Simulation summary

With LDA, we obtain for NbCu (P2/m) a cell volume per atom of 14.1 Å^3/atom.
With SevenNet-l3i5 (machine-learned potential), we obtain for YScNi4Ga2 (P-6m2) (remark: without LO-TO splitting) a highest phonon wavenumber at q = 0 (without LO–TO splitting) of 239 cm⁻¹.
With Hartree-Fock+SOC, we obtain for HfSnS4 (Pnc2) a calculated energy band gap of 6.70 eV.
With MACE-MPA-0 (machine-learned potential), we obtain for ordered Cs2.5Rb0.5AuBr2 (C2) a cell volume per atom of 47.8 Å^3/atom.
Calculations on Li2HgBr4 (I-42m) (at p = 1.5 GPa) with PBEsol yield a wavenumber of the lowest-lying optical phonon at the Brillouin zone centre (negative if imaginary) of 41.59 cm⁻¹, an average electronic part of the relative permittivity of 3.982, a n_∞ (orientational average) of 1.995 and an extraordinary minus ordinary refractive index of -0.049.
With SCAN, we obtain for Y2AgGa (Amm2) a cell volume per atom of 23.9 Å^3/atom.
Calculations on SO2 (Ima2) with PBEsol yield a wavenumber of the lowest-lying optical phonon at the Brillouin zone centre (negative if imaginary) of -30.07 cm⁻¹.
With LDA, we obtain for B4Se4ClF3 (Amm2) a calculated energy band gap of 1.71 eV.
With PBEsol, we obtain for MgNi2Cu3 (P6/mmm) a DOS within ~0.2 eV of E_F of 0.519 states/eV per atom, a G_H of 66.71 GPa, a polycrystalline Young's modulus (Hill) of 172.6 GPa, a single-crystal elastic constant C11 of 219.2 GPa, a single-crystal elastic constant C12 of 96.94 GPa and a single-crystal elastic constant C13 of 85.12 GPa.
With GW (G0W0@HSE06), we obtain for TlInSeI6 (I-4) a calculated direct gap E_g,dir of 2.393 eV.
Calculations on Zn2HfTiN4 (P2/m) with PBEsol yield a cell volume per atom of 10.3 Å^3/atom.
With PBEsol, we obtain for Cu3AsSe4 (P-43m) (at p = 1.5 GPa) a cell volume per atom of 20.6 Å^3/atom.